Computed values

Rb4Cd2PbSn in Amm2, orthorhombic by r2SCAN => average atomic basin volume of rubidium from Bader analysis 34.8 Å3, average atomic basin volume of cadmium from Bader analysis 41.9 Å3, average atomic basin volume of lead from Bader analysis 59.2 Å3, average atomic basin volume of tin from Bader analysis 58.1 Å3